Computed values

| formula | theory | remark | result |
|---|---|---|---|
| Ti2AlN (10-10)/ZrSe3 (001) junction | r2SCAN+rVV10 | this method failed a lab check: work of separation | W_sep 1.21 J m-2 |
| CdCN2 (01-12)/GaSb (100) junction | r2SCAN+rVV10 | - | W_sep 0.63 J m-2; d_min (film–substrate) 2.02 Å; interface dipole (ID) -0.77 eV |
| ScGe (010)/Ta2Si (211) junction | r2SCAN+rVV10 | - | W_sep 2.92 J m-2; d_min (film–substrate) 2.57 Å; CPD -1.65 eV |
| Pm-3n Nb3Sn(110) on Pnnm PtO2(010) | r2SCAN+rVV10 | this method failed a lab check: work of separation | W_sep 7.54 J m-2 |
| BiF3 (010)/HgCdTe2 (001) [zincblende (100)] junction | r2SCAN+rVV10 | - | W_sep 0.25 J m-2; d_min (film–substrate) 2.77 Å; interface dipole (ID) 0.16 eV |
| Cu (111)/orthorhombic perovskite-structured LaGaO3 (100) interface | r2SCAN+rVV10 | this method failed a lab check: a work of adhesion's change between two substrates | W_sep 1.16 J m-2; work of adhesion Wad (at most 2γ_metal) 1.16 J m-2; contact angle θ 112 ° |
| Ir (111)/β-NaFeO2-structured MgSiN2 (010) interface | r2SCAN+rVV10 | this method failed its lab check | W_sep 2.08 J m-2; work of adhesion Wad (at most 2γ_metal) 2.08 J m-2; contact angle θ 106 ° |
| Fd-3m HfMo2(110) on F-43m ZnS(110) | r2SCAN+rVV10 | this method failed a lab check: work of separation | W_sep 2.67 J m-2 |
| P6/mmm YCu5(10-10) on Fm-3m BaO(100) | r2SCAN+rVV10 | this method failed a lab check: work of separation | W_sep 1.16 J m-2 |
| Fm-3m InTe(100) on F-43m ZnSe(110) | r2SCAN+rVV10 | this method failed a lab check: work of separation | W_sep 0.27 J m-2 |
| P-6m2 WC(11-20) on I4/mcm Ba3SiO5(110) | r2SCAN+rVV10 | this method failed a lab check: work of separation | W_sep 1.89 J m-2 |
| Sb2Te3 (0001)/Sb2Te2Se (0001) junction | r2SCAN+rVV10 | - | W_sep 0.33 J m-2; d_min (film–substrate) 3.94 Å; interface dipole (ID) 0.02 eV |
| W(110) on HfSi(111) (FeB structure) | r2SCAN+rVV10 | - | W_sep 4.49 J m-2; work of adhesion Wad (at most 2γ_metal) 4.49 J m-2; contact angle θ 81 °; interfacial distance 1.68 Å |
| Ag (100)/Ti3AlN (100) junction | r2SCAN+rVV10 | - | W_sep 2.93 J m-2; d_min (film–substrate) 2.82 Å; CPD 0.24 eV |
| cubic CdSe (110)/CuAlS2 (110) junction | r2SCAN+rVV10 | - | W_sep 0.50 J m-2; d_min (film–substrate) 2.50 Å; interface dipole (ID) -0.50 eV |
| Ga2AsP (100) [zincblende (110)]/ZnSiAs2 (110) junction | r2SCAN+rVV10 | - | W_sep 1.93 J m-2; closest approach of atoms across the junction 2.29 Å; interfacial dipole step Δ_dip -0.03 eV |
| ZrW2 (110)/cubic CdSe (110) junction | r2SCAN+rVV10 | this method failed a lab check: work of separation | W_sep 2.33 J m-2 |
| Ag2MoO4 (111)/RbLuS2 (0001) junction | r2SCAN+rVV10 | - | W_sep 1.29 J m-2; d_min (film–substrate) 2.54 Å; interface dipole (ID) 4.24 eV |
| Hf (0001)/rock salt-structured MgO (110) interface | r2SCAN+rVV10 | this method failed a lab check: a work of adhesion's change between two substrates | W_sep 2.46 J m-2; work of adhesion Wad (at most 2γ_metal) 2.46 J m-2; contact angle θ 82 ° |
| Cu3Sn (100)/ScAlN2 (010) [wurtzite (10-10)] junction | r2SCAN+rVV10 | this method failed a lab check: work of separation | W_sep 1.79 J m-2 |
| MgPd (110)/SiGe (110) junction | r2SCAN+rVV10 | this method failed a lab check: work of separation | W_sep 2.39 J m-2 |
| Sn (100)/Ta-terminated TaN (10−12) (tungsten carbide type) interface | r2SCAN+rVV10 | - | W_sep 2.86 J m-2; contact angle θ 0 °; interfacial distance 2.02 Å |
| Na (110)/FeB-structured TiSi (210) interface | r2SCAN+rVV10 | - | W_sep 1.04 J m-2; work of adhesion Wad (at most 2γ_metal) 0.53 J m-2; contact angle θ 0 °; interfacial distance 2.25 Å |
| CuBSe2 (110)/RbLuS2 (10-14) junction | r2SCAN+rVV10 | - | W_sep 0.34 J m-2; d_min (film–substrate) 2.25 Å; interface dipole (ID) 0.61 eV |
| GaSb (110)/Si3Ge (112) [diamond structure (110)] junction | r2SCAN+rVV10 | - | W_sep 1.55 J m-2; d_min (film–substrate) 2.37 Å; interface dipole (ID) -0.47 eV |
| Si (100)/BaMoO4 (001) junction | r2SCAN+rVV10 | - | W_sep 0.98 J m-2; d_min (film–substrate) 1.75 Å; interface dipole (ID) 1.43 eV |
| SiC2N4 (110)/BeS (110) junction | r2SCAN+rVV10 | - | W_sep 0.82 J m-2; d_min (film–substrate) 1.58 Å; interface dipole (ID) -0.10 eV |
| Ba(110) on Ni2Si(210) (Co2Si structure) | r2SCAN+rVV10 | - | W_sep 2.10 J m-2; work of adhesion Wad (at most 2γ_metal) 0.80 J m-2; contact angle θ 0 °; interfacial distance 2.36 Å |
| cubic BN (110)/La2Zr2O7 (110) junction | r2SCAN+rVV10 | - | W_sep 1.03 J m-2; d_min (film–substrate) 1.46 Å; interface dipole (ID) 1.90 eV |
| K (110)/W-terminated tungsten carbide-structured WC (0001) interface | r2SCAN+rVV10 | - | W_sep 1.23 J m-2; work of adhesion Wad (at most 2γ_metal) 0.26 J m-2; contact angle θ 0 °; interfacial distance 3.18 Å |
| Ru (0001)/C (001) (diamond type) interface | r2SCAN+rVV10 | this method failed its lab check | W_sep 4.09 J m-2; work of adhesion Wad (at most 2γ_metal) 4.09 J m-2; contact angle θ 75 ° |
| I4/mcm SrS2(112) on P-43m Cu3TaTe4(110) | r2SCAN+rVV10 | - | W_sep 0.88 J m-2; d_min (film–substrate) 2.33 Å; interface dipole (ID) -0.86 eV |